Simulation summary

- rock-salt rubidium bromide [Fm$\bar{3}$m, no. 225], at p = 3 GPa: revTPSS hole mass (harmonic mean over directions) 1.228 m_e
- SiPCl [P1, no. 1]: r²SCAN+D3(BJ) hole mass (harmonic mean over directions) 0.411 m_e
- TaNbO$_{5}$ [Pm, no. 6], +1.5% [001] uniaxial strain, lateral dimensions fixed: PBE (remark: doubtful) hole mass (harmonic mean over directions) 2.224 m_e
- Sr$_{2}$SnTiO$_{6}$ [Fm$\bar{3}$m, no. 225], at p = 15 GPa: PBEsol hole mass (harmonic mean over directions) 1.014 m_e
- YScSi$_{2}$O$_{7}$ [C2/m, no. 12], C2-type order, 67% pairs of dissimilar atoms: PBE (remark: doubtful) hole mass (harmonic mean over directions) 2.463 m_e
- Bi4O4Cl3Br [Amm2], -1.5% biaxial strain in the (001) plane: vdW-DF2 (remark: doubtful) hole mass (harmonic mean over directions) 1.129 m_e
- LaAgSeTe [R3m]: PBE+D3(BJ) (remark: doubtful: the cell's symmetry or starting geometry may have kept it from a lower structure) hole mass (harmonic mean over directions) 0.614 m_e, elastic constant C11 69.95 GPa, elastic constant C12 47.40 GPa, elastic constant C13 38.82 GPa, elastic constant C33 47.61 GPa
- ScIn$_{2}$GaO$_{6}$ [R3, no. 146]: PBEsol hole mass (harmonic mean over directions) 2.041 m_e
- LaScNb2O8 [I-4], -1.5% uniaxial strain along [001]: mBJ hole mass (harmonic mean over directions) 2.034 m_e
- GeWO$_{5}$ [Pm, no. 6]: r2SCAN (remark: doubtful) hole mass (harmonic mean over directions) 2.701 m_e
- CaFCl [P4/nmm]: LDA (remark: doubtful) hole mass (harmonic mean over directions) 1.307 m_e
- WMo$_{3}$S$_{6}$Se$_{2}$ [Cm, no. 8], at p = 6 GPa: GFN1-xTB (tight binding) hole mass (harmonic mean over directions) 0.679 m_e
- sinoite (disilicon dinitride oxide), +2.4% uniaxial strain parallel to [100]: GLLB-SC hole mass (harmonic mean over directions) 2.416 m_e
- Na$_{6}$Cl$_{5}$Br [Cmmm, no. 65]: rev-vdW-DF2 hole mass (harmonic mean over directions) 1.322 m_e
- sodium germanate (Na$_{2}$GeO$_{3}$) [Cmc2$_{1}$, no. 36], (001) biaxial strain, ε = -3%: PBEsol (remark: doubtful) hole mass (harmonic mean over directions) 3.485 m_e
- RbAuSe [Cmcm, no. 63], (100) biaxial strain, ε = +0.8%: PBEsol hole mass (harmonic mean over directions) 0.750 m_e, energy relative to the unstrained cell 0.439 meV/atom, mean in-plane stress, positive in tension 0.297 GPa
- W$_{3}$MoSe$_{6}$Te$_{2}$ [P3m1, no. 156], (0001) biaxial strain, ε = +1.5%: LDA hole mass (harmonic mean over directions) 0.740 m_e
- MgZnSnGeO6 [R3], at 2 GPa: RPBE hole mass (harmonic mean over directions) 2.381 m_e
- cubic perovskite calcium hafnate, at p = 2 GPa: PBE (remark: doubtful) hole mass (harmonic mean over directions) 1.295 m_e
- Cs$_{2}$AlGaS$_{4}$ [C2, no. 5], (001) biaxial strain, ε = -2.4%: rev-vdW-DF2 hole mass (harmonic mean over directions) 1.935 m_e, energy relative to the unstrained cell 4.035 meV/atom, mean in-plane stress, positive in tension -0.930 GPa
- ScInN2 [P4/mmm], +1% uniaxial strain along [110]: LAK (remark: doubtful) hole mass (harmonic mean over directions) 0.621 m_e
- Cu$_{2}$ScGaO$_{4}$ [P$\bar{3}$m1, no. 164]: AM05 (remark: doubtful) hole mass (harmonic mean over directions) 1.062 m_e
- ScGe2NbO6 [Amm2]: PBE hole mass (harmonic mean over directions) 0.895 m_e, shear modulus (Hill average) 26.31 GPa, Young's modulus (Hill average) 70.99 GPa
- tetragonal sodium niobate [P4/mbm, no. 127], (110) biaxial strain, ε = +1%: PBEsol (remark: doubtful) hole mass (harmonic mean over directions) 1.631 m_e